DFT results

| Formula | Symmetry | Case | Method | Remark | ΔE<sub>sub</sub> [eV] |
|---|---|---|---|---|---|
| Ni<sub>2</sub>Ge | P6<sub>3</sub>/mmc, No. 194 | Pb incorporated on the Ge sublattice (Pb<sub>Ge</sub>), 1-in-12 replacement | PET-OMat-S (machine-learned potential) | - | 2.0 |
| InCdSbSe | R3m, No. 160 | Al incorporated on the Cd sublattice (Al<sub>Cd</sub>), 1-in-7 replacement | DFT (r2SCAN) | doubtful | 0.6 |
| AlNi<sub>4</sub>La<sub>2</sub>P<sub>3</sub> | P-4m2, No. 115 | Ga incorporated on the Al sublattice (Ga<sub>Al</sub>), 1-in-4 replacement | DFT (r2SCAN) | - | 0.0 |
| SnAg<sub>2</sub>MgSe<sub>4</sub> | I-42m, No. 121 | Cd incorporated on the Ag sublattice (Cd<sub>Ag</sub>), 1-in-10 replacement | DFT (PBEsol) | - | -0.4 |
| HfRhNi2 | P4/mmm | Ir substituting for Rh, 1 in 8 | N12 | doubtful: it includes the strain energy of another functional's geometry | -0.1 |
| Cu<sub>2</sub>LiSbSe<sub>4</sub> | I-42m, No. 121 | Sn incorporated on the Sb sublattice (Sn<sub>Sb</sub>), 1-in-4 replacement | BEEF-vdW | doubtful: it includes the strain energy of another functional's geometry | -0.7 |
| CdPb<sub>4</sub>Te<sub>5</sub> | C2/m, No. 12 | Sn incorporated on the Pb sublattice (Sn<sub>Pb</sub>) (site 2 of 2), 1-in-12 replacement | hybrid DFT (HSE06) | doubtful: it includes the strain energy of another functional's geometry | 0.4 |
| AuBa<sub>2</sub> | I4<sub>1</sub>/amd, No. 141 | Ni incorporated on the Au sublattice (Ni<sub>Au</sub>), 1-in-8 replacement | DFT (PBEsol) | - | 1.6 |